With r²SCAN, we obtain for Sc$_{3}$TaFe$_{8}$ (P3m1, #156) a net magnetization of 0.97 T and a DOS spin polarization at E$_{F}$ of 23 %.
Calculations on Fe$_{7}$Ir (P4/mmm, #123) with r²SCAN yield a N(E$_{F}$) of 0.63 per eV per atom.
With r²SCAN, we obtain for BaMg$_{6}$Zn$_{3}$ (P2$_{1}$/m, #11) a plasma frequency of 3.72 eV, an RMS Fermi velocity of 5.30 ×10⁵ m/s, a resistivity–mean free path product (ρλ) of 20.6 ×10⁻¹⁶ Ω m², a lowest free-carrier plasma energy of 3.03 eV, a Drude plasma energy (maximum over directions) of 4.61 eV and an electrical resistivity times electron mean free path (ρ·λ) for transport along the best axis of 14.3 ×10⁻¹⁶ Ω m².
With r²SCAN, we obtain for Tm6TeO12 (R-3) a nearest-neighbour Te–O distance of 1.94 Å and a nearest-neighbour Tm–O distance of 2.15 Å.
Calculations on Er$_{2}$Fe$_{2}$Si$_{2}$C (C2/m, #12) with r²SCAN (remark: 4f moments left out) yield a normalized volume derivative of the magnetic moment, (V/M)(dM/dV) of 4.66 and a bulk modulus −V(∂P/∂V) of 110 GPa.
With r²SCAN, we obtain for Mg$_{2}$Ni$_{3}$Ir (R$\bar{3}$m, #166) a N(E$_{F}$) of 0.75 per eV per atom.
Calculations on HfNi$_{12}$Ga$_{3}$ (P4/mmm, #123) with r²SCAN yield a net spin magnetisation including spin-orbit coupling of 2.31 μB per formula unit.
Calculations on TlMgBr$_{2}$Cl (P4/mmm, #123) with r2SCAN+rVV10 yield an ab-plane hole mass of 0.87 mₑ and a hole effective mass along the c axis of 6.0 mₑ.
Calculations on Co$_{7}$Pt (Fm$\bar{3}$m, #225) with r²SCAN yield a lightness (L*) of 83, a CIELAB a* (+ red, − green) of 1, a color parameter b* of 1 and a chroma in the CIE L*a*b* colour space of 2.
Calculations on BiGa$_{2}$S$_{4}$ (P4/nnc, #126) with HSE06 yield a theoretical band gap E$_{g}$ of 3.30 eV.
Calculations on ZrGeTe (P4/nmm, #129) with r²SCAN yield a shear modulus of 34.0 GPa, an E-modulus of 79.0 GPa, a Poisson's ratio (μ) of 0.16, a theoretical density of 6.76 g/cc, a bulk modulus −V(∂P/∂V) of 21.4 GPa and a universal anisotropy index A^U of 5.5. Measurements on ZrGeTe (P4/nmm) find a density of 7.51 g/cm³ (tetragonal, directly measured, not X-ray).
Calculations on Hf$_{3}$Pt$_{4}$Si$_{4}$ (Immm, #71) with r²SCAN yield an abs. cross section per particle volume (small sphere in water, 400–700 nm) of 12 μm²/μm³ and an abs. cross section per particle volume (small sphere in water, 700–1350 nm) of 4.5 μm²/μm³.